formula & space group & system & theory & remark & result & experiment \\
\hline
NaCl-type InAs & - & pressure: 1 GPa & LDA & - & electronic density of states near the Fermi level (within about 0.2 eV) 0.532 states/eV per atom; average v$_F$ 8.966 10⁵ m/s; Hill-averaged shear modulus G$_H$ 33.46 GPa; isotropic Young's modulus in the Voigt–Reuss–Hill (VRH) scheme 88.52 GPa; stiffness matrix element C11 173.9 GPa; stiffness matrix element C12 38.02 GPa & InAs (F-43m) at ambient pressure: shear modulus 28 GPa, Young's modulus 74 GPa \\
Mg$_3$Cu$_4$Sn & #139 & - & r²SCAN+SOC & - & electronic density of states near the Fermi level (within about 0.2 eV) 0.239 states/eV per atom & - \\
Rh4CuAl5 & P4/mmm & +2.4% biaxial strain in the (001) plane & HSEsol & doubtful & electronic density of states near the Fermi level (within about 0.2 eV) 0.174 states/eV per atom & - \\
Ti$_4$AlPbC$_2$ & #187 & - & LAK & - & electronic density of states near the Fermi level (within about 0.2 eV) 0.337 states/eV per atom & - \\